DFT results

compound; case; functional; migration energy [eV]
wesselsite (SrCuSi4O10); vacancy-mediated Sr self-diffusion, ion charge: 2, path: the easiest; r2SCAN on a learned potential's paths; 2.71